Calculated properties

W5Nb2 (R-3m), (0001) plane strained biaxially by +1%, remaining dimensions unchanged by PET-MAD-S 1.6 (machine-learned potential) (remark: without LO-TO splitting) → highest phonon wavenumber at q = 0 (without LO–TO splitting) 202 1/cm
Au2AgZn (P4/mmm), at 4 GPa by PET-OMAD-S (machine-learned potential) (remark: without LO-TO splitting) → highest phonon wavenumber at q = 0 (without LO–TO splitting) 192 1/cm
SrBa2As2O8 (R-3m) by PET-MAD-S 1.6+D3(BJ) (machine-learned potential) (remark: without LO-TO splitting) → highest phonon wavenumber at q = 0 (without LO–TO splitting) 883 1/cm
GaCuBeTe3 (Cm) by SevenNet-0+D3(BJ) (machine-learned potential) (remark: without LO-TO splitting) → highest phonon wavenumber at q = 0 (without LO–TO splitting) 426 1/cm